Calculated properties

Hf1 N8 Si5 (Pm, monoclinic), Ga substituting for Si (GaSi) (site 5 of 5), sublattice concentration 1/15
functional: DFT (r2SCAN)
remark: doubtful: it includes the strain energy of another functional's geometry
substitution energy E_sub: 3.68 eV